Simulation summary

Q: What does DFT-LDA give for KNbO3 with the perovskite structure (stress-free, space group R3m, pseudocubic axes a ≤ b ≤ c, single domain at 0 K and fixed strain) (remark: the same calculation in r2SCAN+rVV10 missed its lab check; the cell is polar, so this may be a frozen ferroelectric's response; one mode may be slightly unstable)?
A: The a-axis static dielectric constant is 80.2, the static εr along b is 80.2 and the static dielectric constant along c is 75.1.

Task: estimate the DFT (PBEsol) result for DyAlO3 with the perovskite structure (stress-free, space group Pnma, pseudocubic axes a ≤ b ≤ c, single domain at 0 K and fixed strain).
Answer: a-axis static dielectric constant 16.3, static εr along b 16.9 and static dielectric constant along c 16.9

Q: What does r2SCAN+rVV10 with its own Born charges and ε∞ give for LaAlO3 with the perovskite structure ((001) film at -1% biaxial strain, space group I4/mcm, pseudocubic axes a ≤ b, single domain at 0 K and fixed strain) (remark: not checked against measurements)?
A: The a-axis static dielectric constant is 23.3, the static εr along b is 23.3 and the static dielectric constant along c is 26.6.

Q: What does DFT-LDA give for CaTiO3 with the perovskite structure (stress-free, space group Pnma, pseudocubic axes a ≤ b ≤ c, single domain at 0 K and fixed strain) (remark: the same calculation in r2SCAN+rVV10 missed its lab check; functionals disagree over twofold along one direction; the soft mode is very sensitive to the pseudopotentials; r2SCAN+rVV10 overestimates undoped CaTiO3's permittivity)?
A: The a-axis static dielectric constant is 155, the static εr along b is 213 and the static dielectric constant along c is 213.